Relaxed structures from a DFT study of Mo on Si's site at the Lomer edge dislocation in Si (Fd-3m)

They can include metastable forms and reference structures, such as a clean host or a free molecule. Learned potentials proposed many of the starting structures, and made any amorphous part.

The defect in the dipole's cell (MoSi559, charge -2, net moment 0.1 μB), relaxed in r2SCAN:
560
Lattice="19.118 -19.3038 -1.9265 19.1181 19.3038 1.9234 0 0 15.3992" pbc="T T T"
Si 19.201 -17.248 -0.001
Si 21.218 -15.867 -0.002
Si 17.397 -15.834 0.003
Si 15.895 -11.681 -0.002
Si 19.633 -11.738 -0.002
Si 23.473 -11.736 -0.002
Si 12.127 -11.557 -0.001
Si 25.451 -10.372 -0.002
Si 10.194 -10.293 -0.001
Si 14.051 -10.294 -0.001
Si 17.785 -10.32 -0.002
Si 21.557 -10.346 -0.003
Si 8.276 -6.473 0
Si 12.12 -6.471 -0.001
Si 15.831 -6.308 -0.001
Si 19.536 -6.195 -0.003
Si 23.402 -6.165 -0.003
Si 27.347 -6.053 0.002
Si 31.272 -6.052 0.005
Si 10.197 -5.239 -0.001
Si 6.492 -5.024 0
Si 13.903 -5.021 -0.001
Si 17.585 -4.816 -0.003
Si 21.4 -4.809 -0.004
Si 25.294 -4.742 -0.009
Si 33.33 -4.738 -0.008
Si 29.308 -4.595 -0.026
Si 9.008 -1.245 -0.001
Si 11.391 -1.243 0
Si 5.415 -0.765 0
Si 14.982 -0.763 -0.001
Si 1.544 -0.708 0
Si 18.845 -0.708 -0.002
Si 22.711 -0.665 -0.004
Si 35.908 -0.662 -0.004
Si 26.609 -0.536 -0.018
Si 32.011 -0.532 -0.016
Si 18.847 -18.593 1.923
Si 17.585 -14.48 1.926
Si 21.398 -14.497 1.923
Si 19.536 -13.104 1.924
Si 23.399 -13.137 1.923
Si 15.825 -12.994 1.924
Si 10.196 -9.012 1.924
Si 14.053 -9.009 1.924
Si 17.787 -8.983 1.923
Si 21.558 -8.955 1.922
Si 25.448 -8.943 1.927
Si 29.312 -8.931 1.924
Si 8.263 -7.748 1.925
Si 12.128 -7.746 1.924
Si 15.897 -7.622 1.924
Si 19.633 -7.562 1.922
Si 23.475 -7.569 1.921
Si 27.369 -7.496 1.923
Si 10.199 -3.992 1.924
Si 6.586 -3.722 1.925
Si 13.813 -3.718 1.924
Si 17.398 -3.459 1.922
Si 21.22 -3.437 1.92
Si 25.165 -3.345 1.915
Si 33.456 -3.341 1.917
Si 29.308 -3.091 1.888
Si 8.509 -2.478 1.924
Si 11.888 -2.477 1.925
Si 4.988 -2.099 1.925
Si 15.412 -2.096 1.923
Si 19.206 -2.05 1.923
Si 23.061 -2.02 1.919
Si 35.564 -2.019 1.919
Si 27.048 -1.883 1.906
Si 31.569 -1.883 1.906
Si 7.944 1.895 1.925
Si 12.452 1.896 1.925
Si 3.942 2.022 1.925
Si 16.448 2.023 1.925
Si 20.3 2.053 1.924
Si 24.085 2.107 1.928
Si 34.534 2.112 1.928
Si 27.623 2.473 1.914
Si 30.997 2.474 1.915
Si 10.2 3.111 1.925
Si 6.048 3.342 1.924
Si 14.346 3.344 1.926
Si 18.289 3.438 1.926
Si 22.104 3.467 1.928
Si 25.697 3.716 1.922
Si 32.92 3.719 1.922
Si 29.309 3.99 1.921
Si 8.259 7.483 1.925
Si 12.13 7.484 1.926
Si 16.034 7.569 1.926
Si 19.872 7.565 1.925
Si 23.61 7.621 1.923
Si 27.379 7.745 1.922
Si 10.196 8.925 1.924
Si 14.058 8.933 1.926
Si 17.95 8.959 1.925
Si 21.721 8.983 1.924
Si 25.455 9.008 1.923
Si 23.682 12.994 1.923
Si 16.104 13.141 1.925
Si 19.975 13.109 1.925
Si 18.111 14.497 1.924
Si 21.928 14.487 1.924
Si 19.198 -17.25 3.848
Si 21.215 -15.869 3.847
Si 17.39 -15.84 3.848
Si 15.895 -11.68 3.848
Si 19.634 -11.737 3.848
Si 23.472 -11.737 3.849
Si 12.126 -11.557 3.849
Si 10.194 -10.292 3.849
Si 14.05 -10.293 3.849
Si 17.785 -10.319 3.848
Si 21.557 -10.345 3.847
Si 8.276 -6.472 3.849
Si 12.12 -6.47 3.849
Si 15.832 -6.308 3.848
Si 19.538 -6.195 3.846
Si 23.402 -6.166 3.845
Si 27.353 -6.033 3.839
Si 31.269 -6.032 3.841
Si 10.197 -5.239 3.849
Si 6.492 -5.024 3.849
Si 13.903 -5.021 3.849
Si 17.587 -4.816 3.847
Si 21.403 -4.807 3.846
Si 25.293 -4.739 3.842
Si 33.332 -4.736 3.844
Si 29.312 -4.558 3.83
Si 9.008 -1.245 3.849
Si 11.391 -1.243 3.85
Si 5.413 -0.766 3.85
Si 14.984 -0.764 3.848
Si 1.54 -0.709 3.85
Si 18.849 -0.709 3.848
Si 22.719 -0.67 3.845
Si 35.9 -0.667 3.845
Si 26.656 -0.546 3.84
Si 31.961 -0.545 3.84
Si 7.55 0.544 3.849
Si 12.85 0.547 3.85
Si 3.605 0.667 3.849
Si 16.791 0.671 3.849
Si 20.66 0.709 3.848
Si 24.524 0.767 3.848
Si 34.095 0.771 3.846
Si 28.117 1.243 3.844
Si 30.501 1.244 3.845
Si 6.174 4.74 3.849
Si 25.606 5.02 3.846
Si 33.014 5.022 3.846
Si 29.311 5.236 3.846
Si 8.236 6.036 3.85
Si 23.677 6.307 3.848
Si 27.389 6.47 3.848
Si 31.231 6.472 3.847
Si 21.722 10.32 3.849
Si 25.456 10.293 3.848
Si 16.033 11.736 3.849
Si 19.877 11.741 3.849
Si 23.613 11.68 3.848
Si 22.118 15.844 3.849
Si 18.289 15.87 3.848
Si 20.308 17.251 3.848
Si 25.45 -10.373 3.85
Si 10.197 4.572 3.85
Si 14.217 4.74 3.851
Si 18.106 4.806 3.851
Si 21.917 4.821 3.852
Si 12.158 6.037 3.851
Si 16.109 6.168 3.852
Si 19.968 6.199 3.851
Si 17.95 10.349 3.85
Si 14.059 10.361 3.856
Si 12.139 11.808 3.851
Si 18.847 -18.594 5.773
Si 17.584 -14.481 5.77
Si 21.396 -14.498 5.772
Si 19.535 -13.105 5.771
Si 23.397 -13.141 5.771
Si 15.825 -12.994 5.773
Si 10.196 -9.011 5.774
Si 14.053 -9.009 5.773
Si 17.788 -8.982 5.773
Si 21.559 -8.954 5.772
Si 25.455 -8.932 5.772
Si 29.312 -8.925 5.772
Si 8.263 -7.748 5.774
Si 12.128 -7.746 5.774
Si 15.897 -7.621 5.773
Si 19.634 -7.562 5.772
Si 23.476 -7.566 5.771
Si 27.381 -7.474 5.772
Si 10.199 -3.992 5.774
Si 6.586 -3.722 5.774
Si 13.814 -3.718 5.774
Si 17.399 -3.459 5.772
Si 21.221 -3.438 5.771
Si 25.164 -3.346 5.771
Si 33.457 -3.341 5.772
Si 29.31 -3.11 5.772
Si 8.509 -2.478 5.774
Si 11.888 -2.477 5.775
Si 4.987 -2.1 5.775
Si 15.413 -2.096 5.773
Si 19.207 -2.05 5.773
Si 23.06 -2.02 5.772
Si 35.565 -2.019 5.772
Si 27.053 -1.889 5.772
Si 31.565 -1.888 5.772
Si 7.944 1.894 5.774
Si 12.453 1.896 5.774
Si 3.94 2.021 5.774
Si 16.449 2.022 5.774
Si 20.304 2.05 5.773
Si 24.095 2.098 5.773
Si 34.521 2.102 5.771
Si 27.621 2.475 5.771
Si 30.998 2.475 5.772
Si 10.2 3.11 5.774
Si 6.047 3.341 5.774
Si 14.347 3.343 5.776
Si 18.291 3.436 5.775
Si 22.11 3.462 5.774
Si 25.697 3.718 5.772
Si 32.92 3.721 5.772
Si 29.309 3.991 5.772
Si 8.26 7.484 5.775
Si 12.13 7.484 5.776
Si 16.035 7.567 5.778
Si 19.871 7.567 5.774
Si 23.611 7.621 5.773
Si 27.38 7.746 5.773
Si 10.196 8.927 5.775
Si 14.06 8.931 5.779
Si 17.95 8.959 5.775
Si 21.721 8.983 5.774
Si 25.455 9.009 5.773
Si 23.681 12.994 5.773
Si 16.105 13.139 5.774
Si 19.973 13.109 5.774
Si 18.109 14.498 5.773
Si 21.927 14.487 5.773
Si 19.2 -17.249 7.697
Si 21.217 -15.868 7.697
Si 17.396 -15.835 7.694
Si 15.895 -11.681 7.698
Si 19.632 -11.739 7.696
Si 23.471 -11.738 7.694
Si 12.126 -11.557 7.699
Si 25.449 -10.374 7.693
Si 10.194 -10.293 7.699
Si 14.05 -10.294 7.698
Si 17.785 -10.32 7.697
Si 21.556 -10.347 7.696
Si 8.276 -6.472 7.699
Si 12.12 -6.47 7.699
Si 15.832 -6.308 7.698
Si 19.538 -6.195 7.697
Si 23.402 -6.166 7.697
Si 27.353 -6.033 7.704
Si 31.269 -6.032 7.704
Si 10.197 -5.239 7.699
Si 6.492 -5.023 7.699
Si 13.903 -5.021 7.699
Si 17.587 -4.816 7.697
Si 21.403 -4.807 7.697
Si 25.293 -4.739 7.7
Si 33.331 -4.736 7.701
Si 29.312 -4.558 7.714
Si 9.008 -1.245 7.699
Si 11.391 -1.243 7.7
Si 5.413 -0.766 7.7
Si 14.984 -0.764 7.698
Si 1.54 -0.709 7.7
Si 18.849 -0.709 7.698
Si 22.719 -0.67 7.698
Si 35.9 -0.667 7.698
Si 26.656 -0.546 7.704
Si 31.96 -0.545 7.704
Si 7.549 0.544 7.699
Si 12.85 0.546 7.699
Si 3.605 0.667 7.699
Si 16.791 0.67 7.699
Si 20.66 0.709 7.698
Si 24.524 0.767 7.698
Si 34.095 0.771 7.697
Si 28.116 1.243 7.699
Si 30.501 1.244 7.7
Si 10.197 4.572 7.699
Si 6.174 4.739 7.698
Si 14.217 4.739 7.7
Si 18.108 4.804 7.699
Si 21.917 4.821 7.696
Si 25.606 5.019 7.698
Si 33.014 5.022 7.698
Si 29.31 5.236 7.698
Si 8.236 6.035 7.699
Si 12.159 6.036 7.7
Si 16.112 6.164 7.7
Si 19.968 6.199 7.698
Si 23.677 6.307 7.698
Si 27.389 6.47 7.697
Si 31.231 6.471 7.697
Si 17.949 10.35 7.7
Si 21.721 10.32 7.698
Si 25.456 10.293 7.698
Si 14.052 10.372 7.7
Si 16.032 11.738 7.7
Si 19.876 11.741 7.699
Si 23.612 11.681 7.698
Si 12.126 11.829 7.699
Si 22.117 15.844 7.699
Si 18.288 15.869 7.699
Si 20.307 17.25 7.698
Si 18.852 -18.592 9.623
Si 17.584 -14.482 9.622
Si 21.398 -14.497 9.622
Si 19.535 -13.105 9.622
Si 23.399 -13.138 9.621
Si 15.825 -12.995 9.623
Si 10.196 -9.012 9.624
Si 14.053 -9.009 9.623
Si 17.787 -8.983 9.622
Si 21.557 -8.956 9.621
Si 25.447 -8.944 9.616
Si 29.312 -8.931 9.621
Si 8.263 -7.748 9.624
Si 12.128 -7.747 9.623
Si 15.897 -7.622 9.623
Si 19.633 -7.563 9.621
Si 23.474 -7.569 9.621
Si 27.369 -7.496 9.62
Si 10.199 -3.992 9.624
Si 6.586 -3.722 9.624
Si 13.813 -3.718 9.623
Si 17.398 -3.459 9.622
Si 21.22 -3.437 9.622
Si 25.165 -3.345 9.626
Si 33.455 -3.341 9.628
Si 8.509 -2.478 9.624
Si 11.888 -2.477 9.624
Si 4.988 -2.099 9.625
Si 15.412 -2.096 9.623
Si 19.206 -2.05 9.623
Si 23.061 -2.02 9.625
Si 35.564 -2.02 9.625
Si 27.048 -1.883 9.637
Si 31.569 -1.883 9.638
Si 7.944 1.895 9.624
Si 12.452 1.896 9.624
Si 3.941 2.021 9.624
Si 16.448 2.022 9.624
Si 20.301 2.052 9.623
Si 24.084 2.107 9.617
Si 34.533 2.111 9.616
Si 27.622 2.472 9.629
Si 30.996 2.474 9.629
Si 10.2 3.11 9.624
Si 6.048 3.341 9.623
Si 14.347 3.344 9.625
Si 18.29 3.436 9.625
Si 22.104 3.467 9.619
Si 25.697 3.716 9.623
Si 32.92 3.719 9.622
Si 29.309 3.99 9.623
Si 8.259 7.483 9.622
Si 12.13 7.484 9.623
Si 16.035 7.567 9.622
Si 19.873 7.565 9.623
Si 23.611 7.621 9.623
Si 27.379 7.745 9.622
Si 10.196 8.927 9.623
Si 14.06 8.931 9.621
Si 17.951 8.958 9.624
Si 21.721 8.983 9.623
Si 25.455 9.008 9.623
Si 23.681 12.994 9.623
Si 16.105 13.139 9.625
Si 19.973 13.109 9.624
Si 18.109 14.498 9.625
Si 21.927 14.487 9.624
Si 29.307 -3.09 9.655
Si 19.202 -17.248 11.548
Si 21.218 -15.867 11.547
Si 17.395 -15.836 11.548
Si 15.895 -11.681 11.548
Si 19.633 -11.738 11.547
Si 23.473 -11.736 11.546
Si 12.127 -11.557 11.548
Si 25.451 -10.373 11.546
Si 10.194 -10.294 11.549
Si 14.051 -10.294 11.548
Si 17.785 -10.32 11.547
Si 21.557 -10.346 11.546
Si 8.276 -6.473 11.549
Si 12.12 -6.471 11.548
Si 15.831 -6.308 11.548
Si 19.536 -6.195 11.546
Si 23.402 -6.165 11.545
Si 27.348 -6.053 11.54
Si 31.272 -6.052 11.542
Si 10.197 -5.239 11.549
Si 6.492 -5.024 11.549
Si 13.903 -5.021 11.548
Si 17.585 -4.816 11.547
Si 21.4 -4.809 11.547
Si 9.009 -1.245 11.549
Si 11.391 -1.243 11.549
Si 5.415 -0.765 11.549
Si 14.982 -0.764 11.548
Si 1.544 -0.708 11.549
Si 18.845 -0.708 11.547
Si 22.711 -0.665 11.548
Si 35.907 -0.662 11.547
Si 7.551 0.544 11.549
Si 12.849 0.547 11.549
Si 3.607 0.668 11.549
Si 16.788 0.671 11.549
Si 20.656 0.709 11.548
Si 24.507 0.784 11.539
Si 34.112 0.787 11.538
Si 28.111 1.225 11.548
Si 30.505 1.228 11.549
Si 10.197 4.572 11.549
Si 6.174 4.74 11.548
Si 14.216 4.74 11.55
Si 18.106 4.806 11.549
Si 21.917 4.819 11.547
Si 25.606 5.018 11.548
Si 33.015 5.021 11.548
Si 29.311 5.236 11.548
Si 8.236 6.036 11.548
Si 12.158 6.037 11.549
Si 16.108 6.168 11.549
Si 19.968 6.198 11.548
Si 23.677 6.306 11.548
Si 27.388 6.469 11.547
Si 31.232 6.471 11.547
Si 17.951 10.349 11.549
Si 21.722 10.319 11.548
Si 25.456 10.293 11.548
Si 14.058 10.361 11.544
Si 19.877 11.74 11.549
Si 23.612 11.68 11.548
Si 12.138 11.808 11.547
Si 22.118 15.844 11.548
Si 18.289 15.87 11.55
Si 20.308 17.251 11.548
Si 25.295 -4.742 11.551
Si 33.33 -4.739 11.553
Si 29.308 -4.592 11.571
Si 26.608 -0.536 11.561
Si 32.009 -0.532 11.559
Si 16.034 11.735 11.55
Si 18.852 -18.592 13.473
Si 17.584 -14.482 13.473
Si 21.398 -14.496 13.472
Si 19.535 -13.105 13.473
Si 23.399 -13.138 13.471
Si 15.825 -12.995 13.473
Si 10.196 -9.012 13.473
Si 14.053 -9.009 13.473
Si 17.788 -8.983 13.472
Si 21.559 -8.954 13.471
Si 25.452 -8.939 13.471
Si 29.311 -8.931 13.472
Si 8.263 -7.748 13.474
Si 12.128 -7.747 13.473
Si 15.897 -7.622 13.473
Si 19.634 -7.562 13.471
Si 23.476 -7.567 13.471
Si 27.375 -7.49 13.471
Si 10.199 -3.992 13.474
Si 6.588 -3.722 13.474
Si 13.812 -3.718 13.473
Si 17.393 -3.46 13.471
Si 21.206 -3.439 13.47
Si 25.137 -3.338 13.471
Si 33.485 -3.333 13.472
Mo 29.313 -3.042 13.472
Si 8.51 -2.478 13.474
Si 11.887 -2.477 13.474
Si 4.991 -2.099 13.475
Si 15.409 -2.095 13.473
Si 19.199 -2.051 13.472
Si 23.041 -2.022 13.472
Si 35.583 -2.022 13.472
Si 27.02 -1.892 13.471
Si 31.606 -1.883 13.471
Si 7.945 1.895 13.474
Si 12.452 1.896 13.474
Si 3.942 2.022 13.474
Si 16.447 2.023 13.474
Si 20.3 2.053 13.473
Si 24.085 2.105 13.472
Si 34.532 2.109 13.471
Si 27.624 2.47 13.471
Si 30.995 2.471 13.472
Si 10.2 3.111 13.474
Si 6.048 3.342 13.473
Si 14.346 3.345 13.475
Si 18.289 3.438 13.474
Si 22.105 3.466 13.473
Si 25.699 3.714 13.472
Si 32.918 3.717 13.472
Si 29.309 3.989 13.472
Si 8.259 7.483 13.473
Si 12.13 7.484 13.474
Si 16.033 7.569 13.474
Si 19.873 7.565 13.474
Si 23.61 7.621 13.473
Si 27.379 7.745 13.472
Si 10.196 8.925 13.474
Si 14.058 8.934 13.474
Si 17.95 8.958 13.475
Si 21.721 8.983 13.473
Si 25.455 9.008 13.473
Si 23.682 12.994 13.472
Si 16.104 13.141 13.474
Si 19.975 13.109 13.473
Si 18.111 14.497 13.474
Si 21.928 14.487 13.473
Si 7.551 0.544 15.399
Si 12.849 0.547 15.399
Si 3.608 0.668 15.399
Si 16.788 0.671 15.399
Si 20.655 0.71 15.398
Si 24.507 0.783 15.405
Si 34.113 0.788 15.406
Si 28.112 1.225 15.394
Si 30.506 1.228 15.395
Si 10.197 4.572 15.399
Si 6.174 4.74 15.398
Si 14.216 4.74 15.4
Si 18.106 4.806 15.399
Si 21.917 4.819 15.399
Si 25.606 5.018 15.396
Si 33.015 5.021 15.396
Si 29.311 5.236 15.396
Si 8.236 6.036 15.399
Si 12.158 6.037 15.4
Si 16.108 6.168 15.4
Si 19.968 6.198 15.4
Si 23.677 6.306 15.397
Si 27.389 6.469 15.397
Si 31.232 6.471 15.396
Si 17.949 10.35 15.399
Si 21.721 10.32 15.398
Si 25.456 10.293 15.397
Si 14.054 10.367 15.4
Si 16.032 11.737 15.399
Si 19.876 11.741 15.399
Si 23.612 11.68 15.398
Si 12.131 11.814 15.399
Si 22.123 15.843 15.398
Si 18.302 15.869 15.399
Si 20.316 17.251 15.398
